Li2 N2 Ti1 [P$\bar{3}$m1] / DFT (PBEsol) / calculated smallest direct gap 1.495 eV